First-principles data

r2SCAN meta-GGA run on Cs2CuBrCl6 in I4/mmm, (100) surface, 15.0 Å film finished: VBM depth below vacuum = 6.94 eV
DFT (PBEsol) run on hexagonal Ir₃Co₁₁ in P6̄m2, hexagonal finished: single-crystal elastic constant C13 = 135.7 GPa, single-crystal elastic constant C33 = 439.9 GPa, single-crystal elastic constant C44 = 107.0 GPa, largest atomic spin magnetic moment = 1.678 μB, Poisson's ratio (Hill) = 0.286
DFT (PBEsol) run on tetragonal LaAuGa₅ in P4/mmm, tetragonal, neutral La-on-Ga antisite (12-fold site), 28-atom supercell, elemental reference states finished: formation energy = -1.46 eV
SevenNet-0 (machine-learned potential) run on tetragonal Ti₂NbGe₂ in P4/mbm, tetragonal finished: cell volume per atom = 16.5 Å3/atom
DFT (PBEsol) run on tetragonal Cs₂AgAuCl₂Br₄ in I4/mmm, tetragonal, I replacing Cl, 1-in-8 replacement finished: ΔE_sub = 0.49 eV
SCAN run on orthorhombic Ca₄MgTe₄S in Immm, orthorhombic (remark: doubtful: it includes the strain energy of another functional's geometry) finished: E_form = -1.73 eV atom⁻¹
vdW-DF3-opt1 run on trigonal CaScCu₂Ge₂ in P3̄m1, trigonal (remark: doubtful: it includes the strain energy of another functional's geometry) finished: E_form = -0.62 eV atom⁻¹
r2SCAN+rVV10 run on Rh4Ni in I4/mmm, (101) surface, 7.9 Å film finished: electron work function = 4.56 eV
HSE06 hybrid DFT run on monoclinic YSc₂Te₄ in C2/m, monoclinic, (001) face, 12.8 Å slab (remark: doubtful: it includes the strain energy of another functional's geometry) finished: specific surface energy = 0.90 J/m2
r2SCAN meta-GGA run on rhombohedral Sc₄Ru₂NiGa in R3̄m, rhombohedral, Al replacing Ga, 1-in-4 replacement finished: lattice parameter a = 4.548 Å, c-axis lattice parameter = 22.36 Å, average distance from the dopant site to its 14 nearest neighbors = 2.992 Å, per-atom volume change ΔV/V_0 = 0.208 %
r2SCAN meta-GGA run on tetragonal TaVW₄ in P4/mmm, tetragonal finished: mean density of states in a window of roughly ±0.4 eV centred on E_F = 0.483 states/eV per atom
sX-LDA run on monoclinic Ca₄AuAgN₂ in Pm, monoclinic, neutral Ag vacancy, 32-atom simulation cell (remark: doubtful) finished: total magnetization of the cell = 0.500 μB, largest atomic spin magnetic moment = 0.016 μB
HSE06 hybrid DFT run on tetragonal EuCuGa₃ in I4mm, tetragonal, (100) face, 8.4 Å slab (remark: not the ground state) finished: net magnetization = 1.46 μB/atom
r2SCAN meta-GGA run on hexagonal FePt₅ in P6̄2m, hexagonal, (101̄0) face, 8.2 Å slab finished: electron work function = 5.23 eV
DFT (PBEsol) run on tetragonal ordered Sn₀.₂₅Ge₀.₂₅Si₀.₅O₂ in P4̄, tetragonal, neutral Si vacancy, 48-atom simulation cell finished: total magnetization of the cell = 4 μB, largest atomic spin magnetic moment = 0.908 μB
RPA@r2SCAN run on tetragonal ordered Hf₀.₅Zr₀.₅PtPd₂ in P4/mmm, tetragonal finished: formation energy referenced to the P4/mmm phases of HfPtPd₂ and ZrPtPd₂ = 3.903 meV/atom